Computed values

- CaY2Pt3 (P4/mmm), cell parameters taken from CaSc2Pt3: optB88-vdW D(E) averaged from about 0.2 eV below to about 0.2 eV above E_F 0.435 states/eV per atom
- TiRuAl2 (F-43m): vdW-DF-cx computed band gap 0.5 eV
- V2Co (I4/mcm): HSE03 computed band gap 0.0 eV
- Rh2Cu3 (R-3m): MACE-MPA-0 (machine-learned potential) cell volume per atom 14 Å³/atom
- LaAlSeS (Pm): HISS cell volume per atom 24 Å³/atom
- CsScCdBr6 (P312): LDA (remark: doubtful) harmonic average of the effective mass of holes over crystal directions 2.659 m0
- Sr2AlAsO6 (Fm-3m), +2% uniaxial strain parallel to [111]: r2SCAN unit-cell edge length a 7.580 Å, volumetric mass density 5.692 g/cm^3, ⟨d_NN⟩ 2.023 Å, shortest center-to-vertex distance in the Sr coordination polyhedron 2.660 Å, first-shell Sr bond distance (max.) 2.708 Å, avg. transverse strain ε_T -0.279 %
- K5NCl2 (R-3m): vdW-DF3-opt2 D(E) averaged from about 0.2 eV below to about 0.2 eV above E_F 0.493 states/eV per atom
- SnZnSe2 (R3m): PET-OMat-S+D3(BJ) (machine-learned potential) bulk elastic modulus 28 GPa
- Bi2O2Se (I4/mmm), [001], [110] shear strain component = +1.5%: PBE0 computed E_g^dir 2.847 eV, energy difference ΔE with respect to the unstrained lattice 0.147 meV per atom, stress in shear 0.173 GPa
- B5P3Sb2 (R3m), +2% biaxial strain parallel to (0001): HSEsol computed E_g^dir 1.603 eV
- hexagonal LiO (P63/mmc), -0.5% uniaxial strain along [11-20]: PBEsol lowest optical phonon frequency at Γ (imaginary shown as negative) 133.3 1/cm, directionally averaged lattice thermal conductivity κ_L at 300 K 6.208 W/(m K), phonon thermal conductivity κ_ph in the plane normal to c at 300 K 6.821 W/(m K), Tr(κ_L)/3 at 300 K with zero isotopic mass variance 6.267 W/(m K)